Simulation summary

transition-state theory on optB88-vdW//r2SCAN+rVV10 run on amorphous SiO2 with 4.1 OH per nm², butyltrihydroxysilane adsorbed, 1.45 nm² cell (remark: not checked against measurements; one patch of a glass that a learned potential made; the slab has a lower form) finished: Arrhenius parameter Ea of molecular desorption at 250 °C = 1.49 eV, log10[k_des,mol (s⁻¹)] at 150 °C = 2.5, log10[k_des,mol (s⁻¹)] at 250 °C = 5.9, log10[k_des,mol (s⁻¹)] at 350 °C = 8.2, log10[k_des,mol (s⁻¹)] at 450 °C = 9.8